1. regular O atom near the a-SiO2/a-InGaZnO4 interface (model 2), 1.7 Å into the amorphous SiO2 from interface 1, total charge +1, reaction: O-H → H on another O, sought towards the channel's middle: DFT-HSE06 (remark: one path at one site in one model; the start is hardly a minimum; not checked against measurements) energy barrier from the initial state to the transition state 0.00 eV, EFS − EIS -1.17 eV
2. near-interface dangling-bond defect on a C atom bonded to three Si atoms, in SiO2 on the polar (0001)/(000-1) surfaces of 4H-SiC, 0.8 Å into the 4H-SiC from interface 2, the C face, (000-1), of 4H-SiC against SiO2, total charge 0, reaction: C-H → bare C + H on a nearby anion: DFT-r2SCAN (remark: one path at one site in one model; the same calculation in HSE06 missed its lab check) energy barrier from the initial state to the transition state 2.73 eV, reverse barrier 0.40 eV, EFS − EIS 2.33 eV
3. •Si≡O_3 centre near the Si(001)/SiO2 interface (model 3), 3.6 Å into the amorphous SiO2 from interface 2, total charge 0, reaction: Si• + H2 → Si-H + H: DFT-r2SCAN (remark: one path at one site in one model; the same calculation in HSE06 missed its lab check) energy barrier from the initial state to the transition state 0.46 eV, reverse barrier 0.07 eV, EFS − EIS 0.39 eV
4. V_O near the interface of m-HfO2 (001) over amorphous SiO2, 0.8 Å into the monoclinic HfO2 from interface 2, total charge +1, reaction: H in the O vacancy → the vacancy + H on a nearby anion: HISS (remark: one path at one site in one model; not checked against measurements) energy barrier from the initial state to the transition state 2.55 eV, reverse barrier 0.54 eV, EFS − EIS 2.01 eV
5. near-interface Si DB (back bonds to 2 Si + 1 O) in HfO2/SiO2/Si(001) model 2, 0.5 Å into the Si from interface 1, the upper (001) face of Si against SiO2, total charge 0, reaction: Si• + H2 → Si-H + H: DFT-HSE06 (remark: one path at one site in one model; the released atom ends up bonded, not free; this method missed its lab check) energy barrier from the initial state to the transition state 0.87 eV, reverse barrier 1.88 eV, EFS − EIS -1.01 eV
6. SiO2 on Si0.75Ge0.25(110) with the in-plane lattice parameter of the Si0.75Ge0.25 fixed to that of Si, Si dangling bond (backed by three Si, a centre of the Pb family) near the interface, 0.9 Å into the Si0.75Ge0.25 from interface 1, total charge 0, reaction: Si• + H2 → Si-H + H: HISS (remark: one path at one site in one model; the released atom ends up bonded, not free; the reactants have a lower arrangement; the same calculation in HSE06 missed its lab check) energy barrier from the initial state to the transition state 1.08 eV
7. oxygen atom at a regular site near the amorphous HfO2/amorphous InGaZnO4 interface, 5.7 Å into the amorphous HfO2 from interface 1, total charge +1, reaction: O-H → H on another O, sought towards the channel's middle: DFT-r2SCAN (remark: one path at one site in one model; an end point may not be fully relaxed; not checked against measurements) energy barrier from the initial state to the transition state 0.63 eV, reverse barrier 0.38 eV, EFS − EIS 0.25 eV
8. regular homopolar Si-Si bond near the Si4O5N2/Si(001) interface, 1.0 Å into the Si from interface 1, total charge 0, reaction: Si-Si + HF → Si-F + H-Si: HISS (remark: one path at one site in one model; not checked against measurements) energy barrier from the initial state to the transition state 1.57 eV, reverse barrier 2.12 eV, EFS − EIS -0.55 eV